| crystal | symmetry | system | functional | result | expt. |
|---|---|---|---|---|---|
| FeAlSi | I4mm | - | r2SCAN | spin polarization P of the electric current (P < 0 for minority spin) 0.00 %; smallest unscreened plasma frequency for any polarisation direction 1.47 eV; largest plasma energy ħω_p along any direction 3.74 eV; ρλ 28.0 10⁻¹⁶ Ω m²; resistivity–mean free path product along the most favorable axis 20.7 10⁻¹⁶ Ω m²; product of bulk resistivity and mean free path along the least favourable axis 98.2 10⁻¹⁶ Ω m² | - |
| Mg₂P₂Se₆ | C2/m | - | HSE06 | calculated direct band gap 2.91 eV | - |
| CsDyZnSe3 | Cmcm | - | r2SCAN | theoretical density 5.43 g cm⁻³; energy relative to competing phases -32 meV/atom | density = 5.59 g/cm³ (orthorhombic, 153 K, X-ray density) |
| Ba₄Bi₃ | I4̄3d | - | r²SCAN+rVV10 | net magnetic moment μ 0.00 Bohr magnetons per atom | - |
| MgB₂C₂ | Cmce | - | r²SCAN+rVV10 | modulus of elasticity in shear 113 GPa; E 276 GPa | - |
| MgPdIn3 | I4mm | (001) surface | r²SCAN+rVV10 | surface energy per unit area 0.55 J/m² | - |
| Ca₂BiO₂(AsO₄) | Cmc2₁ | - | r2SCAN | energy gain upon hole self-trapping 0.53 eV; self-trapped hole (STH) level above Ev 1.24 eV | - |
| LiWRu₂(210) | Fm3̄m | - | r2SCAN | WF 4.03 eV | - |